{"compound": "clean Co(0001)", "system": "reaction Hf(NMe2)4 → C8H23HfN4* + H* (by C-H scission; Hf(NMe2)4 = tetrakis(dimethylamido)hafnium) at a full inhibitor layer of (dimethylamino)trimethylsilane (bound by SiMe3(NMe2) → SiC5H14N* + ½ H2; 2.0 per nm²), A = 1.47 nm², P = 10 Pa", "method": "transition-state theory on rev-vdW-DF2//r²SCAN+rVV10", "remark": "not checked against measurements; an unconfirmed saddle; the inhibitors move aside, over an unknown barrier; with estimated vibrations", "activation energy for reaction out of the adsorbed state from the Arrhenius equation at 250 °C [eV]": 0.99, "decadic logarithm of the rate coefficient in s⁻¹ for reaction out of the adsorbed state at 250 °C": 0.3, "log10 of the back-reaction rate constant in s⁻¹ at 250 °C": 9.1, "log10 of the reactive sticking coefficient at 250 °C": -12.9}
{"compound": "OH-containing amorphous SiO2 (OH/Si molar ratio 1/6, cell composition Si36O75H6)", "system": "reaction Si-O + HF → Si-F + H-O of one molecule with one Si-O bond, average of 3 typical bonds", "method": "PBE0-D3(BJ) on r²SCAN+rVV10 geometries", "remark": "barely checked against measurements; the glass is a bond-switching model; probably about 0.2 eV too low, to judge by coupled cluster on molecules; at some sites the attacked bond doesn't fully break", "TS energy (relative to the isolated molecule and bare glass) [eV]": 1.07, "barrier to reaction from the molecule's energetically most favourable state beside the bond [eV]": 1.15}
{"compound": "MgCl2(10-14)", "system": "ligand transfer Cl* + H(Me2amd) → Me2amd* + HCl (Me2amd = N,N'-dimethylacetamidinate), which hands Me2amd to a top Mg atom (originally bonded to 5 Cl), cell area 1.56 nm²", "method": "HSE06-D3(BJ)//r²SCAN+rVV10", "remark": "r2SCAN+rVV10 missed its lab check on barriers; a lower path may exist; the product has a lower form; the saddle may be that of another motion", "max_(i<j) (Ej − Ei) along the reaction path, including desorption [eV]": 2.47}
{"compound": "O vacancy near the interface of HfO2/SiO2 on Si(001)", "system": "lower Si(001)/a-SiO2 interface (interface 4), 2.6 Å into the a-SiO2, site bonded to 2 Si", "method": "hybrid DFT (HSE06)", "remark": "one site in one model; shallow levels aren't counted; includes a wider rearrangement of the stack", "defect charge stable across the Si bandgap [e]": 0.00}